Computed values

We ran rev-vdW-DF2 on EuOI (P4/nmm) and found that its cell parameter a is 4.003 Å, its lattice parameter c is 9.152 Å, its ρ is 6.677 g cm⁻³ and its average distance from each atom to its closest neighbor is 2.674 Å. When EuOI (P4/nmm) is measured, a = 3.993, c = 9.186 Å (PbFCl type).

We ran B1WC on Cs2FeF5 (P4/mmm) (using the Rb2FeF5 cell parameters) and found that its net magnetization is 0.00 μB/atom.

When Pb4SSeTe2 (P4/mmm) is calculated with vdW-DF-C09 (remark: doubtful: it includes the strain energy of another functional's geometry), the E_f is -0.48 eV/atom.

We ran PET-OMAD-S (machine-learned potential) on Sb3Se4 (P63/m) and found that its cell volume per atom is 26.5 Å³/atom.